Computed values

IrV2Ge (No. 11)
functional: r²SCAN
maximum ρλ over the transport axes: 40.8 ×10⁻¹⁶ Ω m²